Calculated properties

Crystal & Symmetry & Theory & CBM effective mass [m₀] \\
\hline
CaCrSiO₅ & C2/c & r2SCAN+U & 0.95 \\
WMo₂Se₂S₄ & P6̄m2 & r2SCAN+rVV10 & 0.66 \\
Cs2Cu2Sb2Se5 & P-1 & r2SCAN+rVV10 & 1.20 \\
NaNp2Cl8 & P-1 & r2SCAN+rVV10 & 14.00 \\
Rb₃Y₂NpTe₆ & C2/m & r2SCAN+rVV10 & 0.52 \\
ordered Rb₀.₅Li₀.₅GdS₂ & Cmcm & r²SCAN & 0.73 \\
NiBrCl₂ & P1̄ & r2SCAN+U+rVV10 & 0.98 \\
Na2CeAcTe4 & P2/m & r2SCAN+rVV10 & 24.00 \\
Rb₃LaNp₂O₉ & P3̄m1 & r²SCAN & 6.20 \\
CuInGa₄Se₈ & P4̄2m & r2SCAN+rVV10 & 0.15 \\
Ca4SmO(BO3)3 & Cm & r²SCAN & 0.74 \\
Cd₂PoSe & P4̄m2 & r2SCAN+rVV10 & 0.04 \\
RbCdTiCl₆ & Cc & r2SCAN+U+rVV10 & 18.00 \\
Li₆CaI₈ & Fm3̄m & r2SCAN+rVV10 & 0.97 \\
C₁₄H₁₄BrF₃O₂ & P1̄ & r2SCAN+rVV10 & 2.90 \\
KAg2YBr6 & R3 & r2SCAN+rVV10 & 0.38 \\
Pb₃Pa₂Se₈ & C2/m & r2SCAN+rVV10 & 4.70 \\
C₃H₈AgN₅O₂ & P2₁ & r2SCAN+rVV10 & 11.00 \\
Sr₂Mn(BO₃)₂ & C2/m & r2SCAN+U & 0.59 \\
Tl(NO3)3·3H2O & R-3 & r2SCAN+rVV10 & 1.30 \\
Na₂CeCuF₈ & P1̄ & r²SCAN & 17.00 \\
Gd2SiAt2 & P-3m1 & r2SCAN+rVV10 & 0.39 \\
Rb₂Mg(SeO₃)₂ & R3̄m & r²SCAN & 2.60 \\
K₂BaPbF₈ & P2/m & r²SCAN & 1.70 \\
Cs4B9Se9 & P-1 & r2SCAN+rVV10 & 2.70 \\
Tl₃La₂DyTe₆ & C2/m & r2SCAN+rVV10 & 0.83 \\
Hg₂SnSe₄ & I4̄2m & r2SCAN+rVV10 & 0.10 \\
ordered Ba₀.₈Sr₀.₂SnO₃ & P4/mmm & r²SCAN & 0.21 \\
Mg₃₀CoCrO₃₂ & P4/mmm & r2SCAN+U & 45.00 \\
K₂MgHfTe₄ & P2/m & r2SCAN+rVV10 & 0.44 \\
Ac2GeBr2 & R-3m & r2SCAN+rVV10 & 0.44 \\
CuAuSeS₃ & P2₁/m & r²SCAN & 0.60 \\